First-principles data

rhombohedral Mn2Fe4Ni (space group R-3m, no. 166) by DFT (PBEsol) → lowest zone-center optical phonon frequency (negative if imaginary) 86.11 1/cm
trigonal HfNbWC3 (space group P3m1, no. 156), (11-20) surface, 7.9 Å film by DFT (PBEsol) → near-Fermi-level density of states (DOS, window half-width ≈ 0.2 eV) 0.423 states/eV per atom
cubic Cs2CeI6 (space group Fm-3m, no. 225), (111) surface, 6.8 Å film by HSE06 hybrid DFT → valence band maximum below the vacuum level 6.50 eV
hexagonal HfZr2 (space group P6/mmm, no. 191), (10-10) surface, 12.9 Å film by r2SCAN meta-GGA → vacuum work function 3.17 eV
monoclinic Zr5N5O2 (space group C2/m, no. 12), neutral point defect Vac(Zr) (next to 4 N and 2 O), 36-atom cell by AM05 (remark: doubtful: the average over energy may be far from the value at the Fermi level itself, and can even change the other way) → near-Fermi-level density of states (DOS, window half-width ≈ 0.4 eV) 0.158 states/eV per atom
tetragonal Ni2Si (space group P4/nmm, no. 129), (100) surface, 8.5 Å film by MACE-MPA-0 (machine-learned potential) → surface energy γ 1.84 J/m²
hexagonal Ca2TiIr3 (space group P6_3/mmc, no. 194), neutral point defect Vac(Ti), 36-atom cell, from the pure elements by r2SCAN meta-GGA → ΔE_f 3.29 eV
trigonal ordered AlAs0.5Sb0.5 (space group P3m1, no. 156), neutral point defect Vac(Sb) (site 1 of 2), 32-atom cell by r2SCAN+D3(BJ)-ATM → largest local magnetic moment (spin contribution) 0.172 μ_B
AgCuAl2Te4 (space group I-4), P substituting for Te, 1 in 16 by DFT (PBEsol) → computed maximum bandgap in the neighbourhood of the Fermi energy 1.103 eV, computed energy gap between occupied and unoccupied states 0.000 eV
monoclinic Hf2TiNbSi8 (space group Pm, no. 6) by HSEsol → near-Fermi-level density of states (DOS, window half-width ≈ 0.4 eV) 0.270 states/eV per atom
Ti2RuZn (space group P4/mmm), neutral H interstitial, 32-atom cell by optB88-vdW → near-Fermi-level density of states (DOS, window half-width ≈ 0.4 eV) 0.620 states/eV per atom
tetragonal Fe3Co (space group I4/mmm, no. 139), neutral point defect Vac(Fe) (site 2 of 3), 32-atom cell, Fe-rich by r2SCAN meta-GGA → ΔE_f 2.50 eV
cubic MnCu3Te4 (space group P-43m, no. 215) by r2SCAN meta-GGA → near-Fermi-level density of states (DOS, window half-width ≈ 0.4 eV) 0.590 states/eV per atom, spin polarization near the Fermi level 15.13 %, largest local magnetic moment (spin contribution) 3.874 μ_B
orthorhombic ordered Rb0.5Li0.5Cl (space group Cmcm, no. 63), neutral point defect Vac(Rb), 48-atom cell by DFT (PBEsol) (remark: doubtful: the moment doesn't fit the electron count, so bands are partly filled on this k-mesh) → computed maximum bandgap in the neighbourhood of the Fermi energy 5.217 eV, computed energy gap between occupied and unoccupied states 0.000 eV
tetragonal ordered TiPtCuIn0.5Al0.5 (space group P-4m2, no. 115), point defect Nb(Ti) (14-fold site), 1 in 8 by r2SCAN meta-GGA → substitution energy 0.82 eV
BaFeCoP2 (space group I-4m2), neutral Co-on-Fe antisite, 25-atom cell, from the pure elements by rev-vdW-DF2 (remark: doubtful: it includes the strain energy of another functional's geometry) → ΔE_f 0.11 eV
monoclinic InSb3Se6 (space group P2_1/m, no. 11), (010) surface, 8.2 Å film by HSEsol → valence band maximum below the vacuum level 5.60 eV
rhombohedral HfNb3O6 (space group R-3, no. 148), point defect Lu(Hf), 1 in 4 by HSE06 hybrid DFT → computed maximum bandgap in the neighbourhood of the Fermi energy 1.434 eV, computed energy gap between occupied and unoccupied states 0.353 eV, total spin moment per cell 1 μ_B, largest local magnetic moment (spin contribution) 0.209 μ_B
CsRbInBiI6 (space group R3) by r2SCAN meta-GGA → direction-averaged hole mass m_h (harmonic mean) 0.120 mₑ
monoclinic VSn2S4Se2 (space group C2/m, no. 12), atomically thin sheet, 2 layers by r2SCAN+D3(BJ) → electron affinity χ 6.18 eV
Fe3Sn7 (space group Im-3m), neutral C interstitial, 40-atom cell, Sn-rich by DFT-LDA → ΔE_f 2.68 eV
tetragonal Zr5Te4 (space group I4/m, no. 87) by mBEEF → near-Fermi-level density of states (DOS, window half-width ≈ 0.4 eV) 0.644 states/eV per atom
triclinic MnIr2Ni6 (space group P-1, no. 2), (001) surface, 5.4 Å film by DFT (PBEsol) (remark: not the ground state) → near-Fermi-level density of states (DOS, window half-width ≈ 0.2 eV) 1.772 states/eV per atom, spin polarization near the Fermi level -3.55 %, largest local magnetic moment (spin contribution) 2.342 μ_B
tetragonal BaTiO3 by ωB97X → computed maximum bandgap in the neighbourhood of the Fermi energy 8.334 eV, computed energy gap between occupied and unoccupied states 8.334 eV; vs measured: band gap 3.3 eV (perovskite, approximate)